First-principles data

Formula  Symmetry  System  Functional  Remark  Substitution energy E_sub [eV]
cubic Laves phase LuAl2  Fd-3m  Sr-on-Lu substitution, 1 in 8  DFT-PBEsol  -  1.13
Si4GeC3  P-43m  In-on-Si substitution, 1 in 16  rSCAN  doubtful: it includes the strain energy of another functional's geometry  1.77
Ti4Pt4Ge3Si  Amm2  Hf-on-Ti substitution (site 2 of 3), 1 in 8  MACE-MPA-0+D3(BJ) (machine-learned potential)  -  -0.34
Li2TaNbO6  R3  W substituting for Nb, 1 in 4  DFT-PBEsol  doubtful: it includes the strain energy of another functional's geometry  2.73
Sn2CSi  P-4m2  Bi-on-Sn substitution, 1 in 16  LAK  doubtful: it includes the strain energy of another functional's geometry  1.26
orthorhombic PtSi  Pnma  Zn substituting for Pt, 1 in 16  SCAN  doubtful: it includes the strain energy of another functional's geometry  2.55
tetragonal WSi2  I4/mmm  Ge-on-Si substitution, 1 in 18  DFT-PBEsol  -  0.76
Ga3Al5As8  P3m1  Zn-on-Ga substitution (site 2 of 3), 1 in 9  DFT-PBE  -  0.78
ZrSnS4  P2/m  Se-on-S substitution (next to 2 Sn and 1 Zr), 1 in 16  PET-OMAD-S+D3(BJ) (machine-learned potential)  -  0.42
Ge3SiO8  C2/m  Al-on-Si substitution, 1 in 4  DFT-PBE  doubtful: it includes the strain energy of another functional's geometry  0.50
KNa2BN2  I4/mmm  Pb-on-Na substitution, 1 in 10  DFT (LDA)  doubtful: it includes the strain energy of another functional's geometry  3.02
TaNb3N4  P-6m2  Hf-on-Nb substitution, 1 in 9  DFT-PBEsol  doubtful  -0.37